Calculated properties

cassiterite (SnO2), (210) face
functional: r2SCAN+rVV10
surface energy: 1.84 J/m²

TlSe-type TlInTe2, (321) face
functional: r2SCAN+rVV10
surface energy: 0.38 J/m²

cubic NaSrZrSbO6 (#216), (210) face
functional: r²SCAN
remark: may be polar
surface energy: 1.61 J/m²

orthorhombic antiperovskite Ca3SiO (#62), (121) face
functional: r²SCAN
surface energy: 0.86 J/m²

orthorhombic BaY2MgO5 (#71), (011) face
functional: r²SCAN
surface energy: 1.20 J/m²

CoBe2 (Fd-3m), (210) surface
functional: r²SCAN
surface energy: 2.84 J/m²

Bi2WO6 (Aea2), (120) surface
functional: r²SCAN
remark: perhaps lowered by a distortion
surface energy: 0.68 J/m²

orthorhombic Ca2InN (#63), (150) face
functional: r²SCAN
surface energy: 0.65 J/m²